Formula & System & Method & N 2p character of the orbital vacated on vertical ionization [%] & C 2p character of the orbital vacated on vertical ionization [%] & H 1s character of the orbital vacated on vertical ionization [%] & rms radius of the hole orbital for vertical ionization [Å] \\
\hline
gaseous Cu(nacnac)(C2H4) & name: (N,N'-dimethyl-2,4-pentanediiminato)(ethylene)copper & ωB97M-V//ωB97X-D3(BJ) & 47 & 44 & 6 & 2.0 \\